Calculated properties

compound; method; remark; n-type Schottky barrier height [eV]; p-type Schottky barrier height [eV]
I4/mmm WSi2(110) on I4/mmm K2HgO2(001); r2SCAN+rVV10 with HSE06 band edges; this method failed a lab check: a barrier's change between two metals on one substrate; 2.32; 0.96
1L-WSe2 supported on TiN(110); r2SCAN+rVV10 with HSE06 band edges; this method failed a lab check: a barrier's change between two contacts, against spectra; 0.429; 1.321
hexagonal BaAgSb(10-10) covered by rhombohedral Bi(01-12); r2SCAN+rVV10 with HSE06 band edges; this method failed a lab check: a barrier's change between two metals on one substrate; 0.58; -0.23
orthorhombic SnS(100) covered by α-Tl(0001); r2SCAN+rVV10 with HSE06 band edges; this method failed a lab check: a barrier's change between two metals on one substrate; 0.25; 0.98